Simulation summary

compound, case, method, remark, initial-state O 1s binding-energy shift (relative to its element's mean in the defect-free film) [eV], initial-state O 1s binding-energy shift (relative to the same atom without the defect) [eV]
amorphous InGaZnO4, "O atom (bonded to 4 Zn; 3.01 Å from the defect) at an O vacancy (charge +2; the missing O was bonded to 3 In and 1 Zn; nearest metals In at 2.2 Å, In at 2.4 Å, Zn at 2.5 Å, In at 2.5 Å and Zn at 3.1 Å)", r2SCAN, "not checked against measurements; a learned potential made the glass; without the cell's charged background, about 0.2 eV higher per unit of positive charge; with the core hole its sign may differ", 0.54, 0.54